| Crystal | Symmetry | Method | Refractive index | Birefringence |
|---|---|---|---|---|
| Ba2HfTiO6 | Fm-3m | r2SCAN, of the electrons alone, at long wavelengths | 2.244 | 0.000 |